Simulation summary

Q: What does GGA-PBEsol give for the band of the Si-O stretch of OH bonded to Si (mixed with the motion of the slab's own bonds; the higher in wavenumber of 2 such; 2 modes per cell) at the reacting site after the step O-Hf(C5H5)(OH)2* + H2O → O-Hf(OH)3* + CpH (earlier: HfCp(NMe2)3 binds at O-H and loses NMe2 as HNMe2, then H2O replaces the grafted group's NMe2 with OH, releasing HNMe2 (twice)) on low-cristobalite SiO$_{2}$(101) (single-silanol coverage: 4.9 nm⁻²) (A$_{cell}$ = 1.6 nm²) (remark: such values missed their lab check in r2SCAN+rVV10; the product may have lower forms)?
A: The intensity-weighted centroid of the harmonic frequencies is 953 cm-1.